[r2SCAN meta-GGA] Ag₃SiH₂I₃ [#11]: density ρ = 4.80 g/cm³, energy relative to competing phases = 64 meV/atom, cohesive energy (E_coh) = 2.55 eV/atom
[r2SCAN meta-GGA] Nd₂Ir₂O₇ [#148]: density ρ = 9.56 g/cm³, energy relative to competing phases = 77 meV/atom
[r2SCAN meta-GGA] Nb [P6/mmm]: density ρ = 8.29 g/cm³, energy relative to competing phases = 169 meV/atom, cohesive energy (E_coh) = 6.26 eV/atom, electronic DOS g(EF) = 1.08 per eV per atom [expt.: Nb (Im-3m): cohesive energy 720.7 kJ/mol; Nb (cubic, Im-3m): density 8.55 g/cm³]
[r2SCAN meta-GGA] Ca₄MgNi [#216]: density ρ = 2.19 g/cm³, cohesive energy (E_coh) = 2.49 eV/atom, electronic DOS g(EF) = 0.761 per eV per atom